Within rVV10, P substituting for Te (site 3 of 3) in ZrTe3 (space group P21/m) (1 in 24) is found to have a N(E) within ~0.4 eV of EF of 0.377 states/eV per atom.